First-principles data

PrRbSe2 in No. 166 by r2SCAN+rVV10 -> mean Bader charge (Rb) 0.79 e, mean Bader charge (Pr) 1.90 e, mean Bader charge (Se) -1.35 e
VTa3Ge2C2 in No. 156 by r²SCAN -> interband ε2 (0.5 eV) 42, interband ε2 (0.75 eV) 50, interband ε2 (1 eV) 42, interband ε2 (1.25 eV) 41, interband ε2 (1.5 eV) 29, interband ε2 (2 eV) 17
Pr6Cs4C2I13 in No. 141 by HSE06 (remark: 4f levels left out) -> calculated band gap 0.27 eV
Zn2CdAsI3 in No. 6 by r2SCAN+rVV10 -> formation energy -0.51 eV per atom